Computed values

| formula | space group | system | method | result |
|---|---|---|---|---|
| ScAlN2 | C2/m | neutral Al vacancy, under +1% of biaxial strain in the (11-20) plane ({110} on the underlying cubic axes), 36-atom cell | DFT-PBE | average outward displacement of the defect's nearest neighbors 0.146 Å; maximum host-atom displacement Δr_max 0.161 Å |
| δ-GaSe | No. 186 | freestanding sheet, 3 layers | PBE+D3(BJ) | conduction-band effective mass 0.13 mₑ |
| Al2InB3SbAs5 | Cm | - | WC | direction-averaged hole mass m_h (harmonic mean) 0.200 mₑ |
| monoclinic Ba₂BiTaO₆ | - | - | SevenNet-0 (machine-learned potential) | V/N 16 A^3/atom |